As2 Mn3 O8 (No. 14), at T = 300 K by r²SCAN+U -> 100 × F_cubic/F_harmonic at classical thermal displacements 16, percent 4-phonon contribution to τ⁻¹ of heat-carrying phonons 17, percentage of lattice thermal conductivity from wave-like tunnelling 39
Cs1 Hg1 Li1 S2 (No. 67), at T = 300 K by r²SCAN+rVV10 -> κL 1.2 W/(m K), isotope-pure lattice thermal conductivity (LTC) 1.2 W/(m K), phonon thermal conductivity κph in grains of size 100 nm 1.0 W/(m K), lattice contribution to the thermal diffusivity 0.85 mm²/s, volumetric specific heat at constant volume 1.42 MJ/(m³ K), anharmonic phonon line width in % of frequency (heat-capacity-weighted average) 3.5
Cu1 F4 Pd1 (No. 7) by r2SCAN meta-GGA -> upper limit of the energy barrier to polarisation reversal 391 meV/atom, polar double-well depth (upper bound) -20.6 meV/atom, upper bound on the ideal switching field 305 MV/cm, nonpolar reference energy per atom above the polar state -20.6 meV/atom
YRhTeO6 (P-31c) by r2SCAN meta-GGA -> upper limit of the phonon spectrum 720 cm⁻¹, ⟨ωph⟩ 390 cm⁻¹, Debye temperature from the mean phonon frequency 747 K, maximum phonon gap 88 cm⁻¹, ZPE 72.4 meV/atom, cv at 298 K 0.396 kJ/(kg K)
alpha-WB (No. 141) by r2SCAN meta-GGA -> average on-site harmonic force constant for tungsten 318 N/m, average on-site harmonic force constant for boron 216 N/m
ordered Mg0.5Zn0.5S (No. 31) by r2SCAN meta-GGA -> average on-site harmonic force constant for magnesium 119 N/m, average on-site harmonic force constant for zinc 103 N/m, average on-site harmonic force constant for sulfur 140 N/m
Al1 Li1 P2 S6 (No. 15) by r²SCAN+rVV10 -> E_form -0.77 eV/atom
SrRh2 (Fd-3m) by r2SCAN meta-GGA -> pressure shift rate of the highest-frequency vibrational mode 5.5 cm-1/GPa, mode Grüneisen parameter of the highest-frequency phonon 3.01, smallest Gruneisen parameter of phonon modes at 50 cm-1 and above -0.2, bulk modulus (K) 118 GPa
Cu2 Te3 Zr1 (No. 12), holes by HSE06 + SOC -> S (300 K, doping 1e+18 cm⁻³) 312 μV/K, S (300 K, doping 1e+19 cm⁻³) 184 μV/K, S (300 K, doping 1e+20 cm⁻³) 57 μV/K
Ca1 O9 Zr4 (No. 12), holes by r²SCAN + SOC -> peak relaxation-time-normalized power factor at 300 K 2.0 ×10¹⁰ W/(m K² s), peak relaxation-time-normalized power factor at 600 K 6.5 ×10¹⁰ W/(m K² s), peak relaxation-time-normalized power factor at 900 K 9.5 ×10¹⁰ W/(m K² s)
Cu3 Ge4 Na2 O12 (No. 2) by r2SCAN meta-GGA -> √⟨u²⟩ per Cartesian component for Na at 298 K 0.121 Å, √⟨u²⟩ per Cartesian component for Cu at 298 K 0.090 Å, √⟨u²⟩ per Cartesian component for Ge at 298 K 0.080 Å, √⟨u²⟩ per Cartesian component for O at 298 K 0.105 Å
Sr3P4 (Fdd2) by HSE06 + SOC -> undoped Seebeck coefficient α at 900 K (scattering rate ∝ DOS) -714 μV/K